Simulation summary

According to PBEsol, the tetragonal MgSnTm(100) surface in #139 (4.4 Å slab) has a net magnetic moment μ of 0.44 μ_B/atom.

At the r2SCAN level, tetragonal Al₂BaGe₂ in #139 (remark: doubtful: it relaxed to a cell whose proportions differ from the given one's by over 8%) shows a density of states N(E) averaged over approximately E_F ± 0.2 eV of 0.181 states/eV per atom.

According to HSE06, Se substituting for O (site 3 of 3) in Na3InP2O8 in C2/m (1 in 24) has a length of lattice vector a of 8.773 Å, a lattice parameter b of 5.614 Å, a lattice parameter c of 7.138 Å, an average distance from the dopant site to its nearest neighbor of 2.179 Å and a ΔV/V (per-atom volumes) of 4.814 %.

At the HSE06 level, the (110) surface of Rh8Pd in I4/mmm (11.4 Å film) shows a calculated band-gap energy of 0.00 eV.

According to SevenNet-0+D3(BJ) (machine-learned potential), As incorporated on the P sublattice in trigonal NOP in #145 (sublattice concentration 1/18) (remark: doubtful: the cell isn't fully relaxed) has a ΔE_sub of 3.27 eV.

At the HSE06 level, rhombohedral La₂O₆PtZn in #148 shows a formation energy per atom of -2.29 eV/atom.

According to LDA, the chalcopyrite Ga₀.₅Al₀.₅As(110) surface in #122 (14.0 Å slab) has a calculated band-gap energy of 0.83 eV.

According to ωB97X, RbCl in R3m has a calculated widest band gap in the vicinity of the Fermi level of 10.43 eV and a calculated energy gap between occupied and unoccupied states of 10.43 eV. In experiments on RbCl (Fm-3m), the band gap is 8.29 eV.

At the HSE06 level, Se incorporated on the S sublattice (site 1 of 3) in orthorhombic silver thioarsenate (Ag₃AsS₄) in #31 (sublattice concentration 1/16) shows a length of lattice vector a of 7.927 Å, a lattice parameter b of 7.028 Å, a lattice parameter c of 6.677 Å, a ⟨d⟩ from the doped site to its 4 NNs of 2.581 Å and a ΔV/V (per-atom volumes) of 0.808 %.

According to PBEsol, the monoclinic BaNb₂O₈Sn(100) surface in #12 (13.5 Å slab) has an electron affinity (EA) of 4.34 eV.

According to HSE06, W incorporated on the Nb sublattice (3-fold site) in rhombohedral Ba₅LiNb₄O₁₅ in #166 (sublattice concentration 1/4) has a density of states N(E) averaged over approximately E_F ± 0.4 eV of 0.146 states/eV per atom.

At the PBEsol level, Li incorporated on the Pd sublattice in hexagonal Au₃Ga₂Pd₃ in #189 (sublattice concentration 1/9) shows a ΔE_sub of -0.16 eV.

At the MACE-MPA-0 (machine-learned potential) level, the rhombohedral AuInPd₂Sc₄(112̄0) surface in #166 (9.5 Å slab) shows a surface energy σ of 0.93 J/m^2.

At the rev-vdW-DF2 level, Ba6RhPd2Au in R3 shows a density of states N(E) averaged over approximately E_F ± 0.4 eV of 0.587 states/eV per atom.

According to SevenNet-l3i5 (machine-learned potential), the tetragonal AsNb₂Ti(110) surface in #82 (14.4 Å slab) has a surface energy σ of 1.35 J/m^2.

According to r2SCAN, a neutral Al vacancy (next to 6 Al, 3 Ta and 3 W) in Ta2WAlC2 in P3m1 (48-atom cell, from the pure elements) has an energy of formation of 1.96 eV.

At the PBEsol level, a (100) film of CuO₂Sr (thickness ≈ 9 Å, Co substituted for the outermost Cu) shows a mean nearest-neighbor separation of 2.001 Å, a vertical distance between the top and bottom atoms of 7.481 Å and a d_NN between a substituted site and the rest of the film of 1.811 Å.

At the PBEsol level, tetragonal CaFeNP in #129 shows a length of lattice vector a of 3.633 Å, a lattice parameter c of 7.963 Å, a density of 4.453 g/cm^3, a mean nearest-neighbor separation of 1.952 Å and a shortest nearest-neighbor distance of 1.648 Å.

At the BEEF-vdW level, Cd substituting for Si in ilmenite-type ZnSiO3 in R-3 (1 in 14) shows a total magnetization of the cell of 1.998 μ_B and a max. atomic spin moment m_s of 0.194 μ_B.

At the PBEsol+DMFT level, the orthorhombic Fe₄Mn(010) surface in #69 (3.9 Å slab) shows a largest local d moment surviving at long times in the paramagnet of 2.055 μ_B and a largest unscreened (instantaneous) d-shell local moment of 2.543 μ_B.

At the MACE-MPA-0 (machine-learned potential) level, rhombohedral ordered Sc₀.₅In₀.₁₂₅Al₀.₃₇₅N in #160 shows a C44 of 129.0 GPa and a Voigt-Reuss-Hill Poisson ratio ν_VRH of 0.234.

According to PBEsol, L10 PtV has a density of states N(E) averaged over approximately E_F ± 0.2 eV of 0.675 states/eV per atom and a mean Fermi velocity ⟨v_F⟩ of 4.686 10⁵ m/s.

According to WC, tetragonal AgCr₄MnSe₈ in #119 has a density of states N(E) averaged over approximately E_F ± 0.4 eV of 0.278 states/eV per atom, a spin polarization near the Fermi level of 85.96 % and a max. atomic spin moment m_s of 4.372 μ_B.

At the r2SCAN level, Mo incorporated on the Cu sublattice in tetragonal cupric oxide (CuO) in #131 (sublattice concentration 1/16) shows a density of states N(E) averaged over approximately E_F ± 0.4 eV of 0.207 states/eV per atom, a spin polarization near the Fermi level of 8.41 % and a max. atomic spin moment m_s of 1.368 μ_B.

At the MACE-MPA-0 (machine-learned potential) level, orthorhombic AgAlPd₇ in #44 shows an isotropic aggregate V_S of 2.016 km s⁻¹ and a Debye temperature from elastic constants of 271.3 K.

According to HSE06, a neutral vacancy on the B sublattice (site 1 of 2) in hexagonal B₈ScV₃ in #191 (48-atom supercell, elemental reference states) (remark: doubtful: it includes the strain energy of another functional's geometry) has an energy of formation of 2.53 eV.

At the HSE06+D3(BJ) level, a sheet of UO2F2 in R-3m (4 layers) shows a calculated band-gap energy of 5.01 eV.

According to PET-MAD-S 1.6 (machine-learned potential), cubic CSb₂Ti₆ in #225 has a formation energy per atom of -0.58 eV/atom.

According to DSH, a neutral Cl vacancy (site 2 of 2) in Na2LiScCl6 in R3 (40-atom cell) has a calculated widest band gap in the vicinity of the Fermi level of 4.833 eV, a total magnetization of the cell of 1 μ_B and a max. atomic spin moment m_s of 0.523 μ_B.

According to PBEsol, the (100) surface of BeCu2Br4 in I-42m (5.6 Å film) has a surface energy σ of 0.14 J/m^2.

According to optB88-vdW, orthorhombic TaTe₅ in #63 has a density of states N(E) averaged over approximately E_F ± 0.4 eV of 0.460 states/eV per atom.

According to PET-OMAD-S (machine-learned potential), a neutral Cu-on-Ca antisite in Ca2Cu3NiAs4 in P-4m2 (30-atom cell, from the pure elements) has an energy of formation of 3.58 eV.